La$_2$LuScO$_6$ in P3m1, no. 156 was studied in r2SCAN, where its highest Γ-point phonon frequency of the simulation cell equals 642.3 1/cm.
Na$_2$Bi$_2$Se$_3$S in Imm2, no. 44 was studied in SevenNet-l3i5 (machine-learned potential), where its highest Γ-point phonon frequency of the simulation cell equals 179.3 1/cm.
KLiNb$_2$O$_6$ in C2, no. 5 was studied in PBEsol, where its highest Γ-point phonon frequency of the simulation cell equals 755.9 1/cm.
Within PBE, La$_4$P$_3$N in Pm$\bar{3}$m, no. 221 is found to have a highest Γ-point phonon frequency of the simulation cell of 236.4 1/cm.
MgAl$_2$TiN$_4$ in P$\bar{6}$m2, no. 187 was studied in PBE, where its highest Γ-point phonon frequency of the simulation cell equals 767.0 1/cm.
Within PET-OMat-S (machine-learned potential), ZrGeSi4N8 in Pm is found to have a highest Γ-point phonon frequency of the simulation cell of 1037 1/cm.
Within PET-OMat-S (machine-learned potential), NiPt$_7$GeSi$_7$ in Pm, no. 6 is found to have a highest Γ-point phonon frequency of the simulation cell of 412.9 1/cm and an E$_{mix}$ (ref. Ni$_8$GeSi$_7$ and Pt$_8$GeSi$_7$, both Pm) of 4.897 meV atom⁻¹.
Within r2SCAN+D3(BJ), LaScBr$_4$Cl$_2$ in Pm, no. 6 is found to have a highest Γ-point phonon frequency of the simulation cell of 252.8 1/cm.
Within LDA, HfZrBr$_4$Cl$_4$ in P2, no. 3 is found to have a highest Γ-point phonon frequency of the simulation cell of 381.9 1/cm.
MgGeSi$_2$N$_4$ in I$\bar{4}$, no. 82 was studied in LDA (remark: doubtful), where its highest Γ-point phonon frequency of the simulation cell equals 901.2 1/cm.
ordered Mo$_{0.5}$W$_{0.5}$O$_3$ in P4mm, no. 99 was studied in PBEsol+U, where its highest Γ-point phonon frequency of the simulation cell equals 1003 1/cm.
Within PBE, ordered Si$_{0.25}$Ge$_{0.75}$ in P$\bar{4}$m2, no. 115 is found to have a highest Γ-point phonon frequency of the simulation cell of 383.9 1/cm.
Bi2TiAlO6 in I4mm, #107 was studied in MACE-MPA-0 (machine-learned potential) (remark: doubtful: it relaxed to a cell whose proportions differ from the given one's by over 8%), where its highest Γ-point phonon frequency of the simulation cell equals 665.6 1/cm and its E$_{mix}$ (ref. BiAlO$_3$ and BiTiO$_3$, both P4mm) equals -5.444 meV atom⁻¹.
ordered Al$_{0.25}$Ga$_{0.75}$Sb in P$\bar{4}$3m, no. 215 was studied in PBEsol (remark: doubtful), where its highest Γ-point phonon frequency of the simulation cell equals 313.7 1/cm.
SnGeSi$_2$O$_8$ in Imm2, no. 44 was studied in SevenNet-l3i5 (machine-learned potential), where its highest Γ-point phonon frequency of the simulation cell equals 870.1 1/cm.
Within PBE, ordered Cs$_{0.5}$K$_{0.5}$Cl in P4/mmm, no. 123 is found to have a highest Γ-point phonon frequency of the simulation cell of 137.7 1/cm.
Cd$_2$Zn$_2$PbGeO$_8$ in Pmm2, no. 25 was studied in PBE, where its highest Γ-point phonon frequency of the simulation cell equals 667.5 1/cm.
ordered Mg$_{0.625}$Zn$_{0.375}$ in Amm2, no. 38 was studied in SevenNet-l3i5 (machine-learned potential), where its highest Γ-point phonon frequency of the simulation cell equals 261.5 1/cm.
Within r2SCAN, GeBi$_2$Te$_4$ in I$\bar{4}$m2, no. 119 is found to have a highest Γ-point phonon frequency of the simulation cell of 102.4 1/cm.
GeC3 in P-4m2 was studied in MACE-MPA-0 (machine-learned potential), where its highest Γ-point phonon frequency of the simulation cell equals 886.3 1/cm.
rocksalt PbTe in Fm$\bar{3}$m, no. 225 was studied in PBEsol, where its highest Γ-point phonon frequency of the simulation cell equals 80.61 1/cm.
Within r2SCAN, In$_2$Al$_2$AsPSb$_2$ in Pm, no. 6 is found to have a highest Γ-point phonon frequency of the simulation cell of 347.4 1/cm and an E$_{mix}$ (ref. InAlAsSb and InAlPSb, both Pm) of 7.468 meV atom⁻¹.
Within MACE-MPA-0 (machine-learned potential), Ge2Sc3BiSe4Te4 in Pmm2 is found to have a highest Γ-point phonon frequency of the simulation cell of 195.4 1/cm.
Within MACE-MPA-0 (machine-learned potential), Si$_2$CGe in R3m, no. 160 is found to have a highest Γ-point phonon frequency of the simulation cell of 662.2 1/cm.